With B2GP-PLYP-D3(BJ)//ωB97X-D3(BJ), we obtain for the removal of one bromine atom from an isolated SBr2 molecule to leave SBr (remark: not checked against measurements) a BDE(0 K) of 1.99 eV.

With ωB97M-V//ωB97X-D3(BJ), we obtain for the removal of one iodine atom from an isolated CH2ClI molecule to leave CH2Cl (remark: not checked against measurements) a BDE(0 K) of 2.02 eV.